Sr2Bi2O2Te3 (space group C2/m); r2SCAN with spin–orbit coupling; energy separation of the spin-split valence bands 0.00 meV; spin-splitting coefficient αVB 0.00 eV Å; spin-orbit-induced spin splitting in the conduction band 0.00 meV; CB spin-splitting coefficient α 0.00 eV Å
Li2ScGaCl6 (space group R3); r2SCAN with spin–orbit coupling; energy separation of the spin-split valence bands 1 meV; spin-orbit-induced spin splitting in the conduction band 10 meV